Computed values

Cu(100) surface carrying 11.8 adsorbed iodine atoms per nm², with no termination before adsorption, surface unit cell of 1.01 nm² by r²SCAN+rVV10 (remark: a rebuilt layer, which a real surface needn't reach; from a provisional projection) => pre-modification mean ICOHP of intact back bonds to Cu for lifted surface Cu coordinated by 3 added I -1.09 eV, modified-surface mean ICOHP for the intact backbonds to Cu at a lifted surface Cu atom that binds 3 of the introduced I atoms -0.78 eV